Computed values

* CsRbK2Cl4 [P2/m, No. 10], neutral Cl_i center, 32-atom cell: DD-RSH-CAM calculated gap between filled and empty levels 4.719 eV, net spin moment of the cell 1 μB, largest spin moment on one atom 0.605 μB
* Bi2CN17 [P1, No. 1], middle pair: r²SCAN+D3(BJ) calculated gap between filled and empty levels 1.310 eV
* MgHg2ZnTe4 [R3m, No. 160]: SG4 calculated gap between filled and empty levels 0.000 eV
* orthorhombic CaGeO3 perovskite, Er_Ca center, 1 in 8: HSE06 hybrid DFT calculated gap between filled and empty levels 0.000 eV
* Cu2CdSnTe4 [I-42m], Na substituting for Cd, 1 in 4: GGA-PBEsol calculated gap between filled and empty levels 0.000 eV
* hexagonal GaTe, P_Ga center, 25% P: HSE06+D3(BJ) calculated gap between filled and empty levels 0.000 eV
* In3GaTe2Se2 [P3m1, No. 156], Bi_Se center (site 4 of 4), 1 in 12: r²SCAN+rVV10 calculated gap between filled and empty levels 0.000 eV
* Mg2GeSiN4 [Pmn2_1, No. 31], Fe_Si center, 1 in 4: DFT-LDA calculated gap between filled and empty levels 0.091 eV
* Ge6SSe4Te [P1, No. 1], neutral Cu_i center, 24-atom cell: HSE06 hybrid DFT calculated gap between filled and empty levels 0.000 eV
* Hg2Zn2SeTe3 [R3m, No. 160], Cl_Se center, 1 in 4: HSE06 hybrid DFT calculated gap between filled and empty levels 0.000 eV
* In4P3Sb [R3m, No. 160], neutral V_Sb center, 32-atom cell: r2SCAN meta-GGA calculated gap between filled and empty levels 0.000 eV
* stannite Cu2HgGeS4 [I-42m], Mo substituting for Ge, 1 in 5: HSE06 hybrid DFT calculated gap between filled and empty levels 0.798 eV
* zincblende CdTe, Ru_Cd center, 1 in 16: GGA-PBEsol calculated gap between filled and empty levels 0.000 eV
* haydeeite (MgH6Cu3O6Cl2), neutral Mg_Cu center, 36-atom cell: HSE06 hybrid DFT calculated gap between filled and empty levels 3.699 eV, net spin moment of the cell 5 μB, largest spin moment on one atom 0.770 μB
* AgCu2PS4 [Pmn2_1, No. 31], Pb_Cu center, 1 in 8: HSE06 hybrid DFT calculated gap between filled and empty levels 0.820 eV, net spin moment of the cell 1 μB, largest spin moment on one atom 0.221 μB
* La2Te3MoO12 [Pnma, No. 62], Sb_Te center (6-fold site), 1 in 12: HISS calculated gap between filled and empty levels 2.187 eV, net spin moment of the cell 1 μB
* YSc4Ir5 [P4/mmm, No. 123], Ta_Sc center (8-fold site), 1 in 16: HSE06 hybrid DFT calculated gap between filled and empty levels 0.000 eV
* hexagonal Ga2S3 [P61], As substituting for S (site 1 of 3), 1 in 18: GGA-PBEsol (remark: doubtful) calculated gap between filled and empty levels 0.000 eV
* bixbyite In2O3 [Ia-3, No. 206], Sb_In center (site 1 of 2), 1 in 16: DFT-LDA calculated gap between filled and empty levels 0.792 eV
* In3AlAs2Sb2 [Amm2], neutral Sb vacancy, 32-atom cell: TM calculated gap between filled and empty levels 0.000 eV
* Li2CuO2 [C2/m, No. 12], N_O center, 1 in 12: HSE06 hybrid DFT calculated gap between filled and empty levels 1.014 eV, net spin moment of the cell 5 μB, largest spin moment on one atom 0.709 μB
* rocksalt PbTe, vanadium-on-Pb substitution, 1 in 16: GGA-PBEsol calculated gap between filled and empty levels 0.015 eV
* zincblende HgS, Cl_S center, 1 in 16: vdW-DF3-opt1 calculated gap between filled and empty levels 0.000 eV
* Cd3Hg3S2Te4 [Pm, No. 6], neutral Cu_i center, 24-atom cell: DFT-LDA calculated gap between filled and empty levels 0.000 eV
* HfGeO4 [I4_1/a, No. 88], vanadium-on-Ge substitution, 1 in 4: HSE06 hybrid DFT calculated gap between filled and empty levels 2.939 eV, net spin moment of the cell 1 μB, largest spin moment on one atom 0.805 μB
* Sn8Ge2S9Se [P1, No. 1]: HSE06 hybrid DFT (remark: doubtful: the k-points may have missed a band edge, or a crossing of bands) calculated gap between filled and empty levels 0.188 eV
* In2S2Se, Sb_Se center in a sheet, 11.1% Sb: r2SCAN meta-GGA calculated gap between filled and empty levels 0.000 eV
* Ca2AlGeP [P-1]: GGA-PBEsol calculated gap between filled and empty levels 0.000 eV
* GeSi7 [Pmn2_1, No. 31], neutral V_Si center (site 7 of 7), 32-atom cell: HSE06 hybrid DFT calculated gap between filled and empty levels 0.000 eV
* hexagonal WSi2 [P6_222, No. 180], Ti_Si center, 1 in 18: HSE06 hybrid DFT calculated gap between filled and empty levels 0.089 eV
* Ba2SrNBi [P2/m, No. 10]: DFT-LDA calculated gap between filled and empty levels 0.000 eV
* Ga5Al3P8 [Pmm2], neutral P vacancy (site 2 of 5), 32-atom cell: HSE06 hybrid DFT calculated gap between filled and empty levels 0.000 eV